formula  space group  case  method  remark  result
LuYLa2O6  P21/c  point defect Sr(La), substitution level 1/8  MACE-MPA-0+D3(BJ) (machine-learned potential)  -  substitutional energy 2.23 eV
Mg2B  P-3m1  point defect C(B), substitution level 1/18  v2-sregTM  -  electronic density of states near the Fermi level (within about 0.4 eV) 0.298 states/eV per atom
Sc3GaO  P63/mmc  Sn substituting for Ga, 1 in 6  DFT (LDA)  doubtful: it includes the strain energy of another functional's geometry  substitutional energy -0.36 eV
Ag3Al  P-6m2  (11-20) surface, 7.2 Å film  HISS  doubtful: it includes the strain energy of another functional's geometry  E_surf 0.97 J/m2